Crystal	Symmetry	Case	Functional	Remark	Result
InAl3As4	P-43m	Br on As's site, an ordered alloy	DD-RSH-CAM	-	distance from the Br atom to its nearest neighbour, Al (charge 0) 2.47 Å; displacement of the Br atom from the lattice site (charge 0) 0.99 Å
ordered Ga₀.₂₅Al₀.₇₅P	P4̄3m	Br_{P}, chemically ordered alloy	r2SCAN meta-GGA	this charge state isn't settled	distance from the Br atom to its nearest neighbour, Al (charge +2) 2.65 Å; displacement of the Br atom from the lattice site (charge +2) 0.05 Å; distance from the Br atom to its nearest neighbour, Al (charge +1) 2.57 Å; displacement of the Br atom from the lattice site (charge +1) 0.36 Å; distance from the Br atom to its nearest neighbour, Al (charge 0) 2.56 Å; displacement of the Br atom from the lattice site (charge 0) 0.06 Å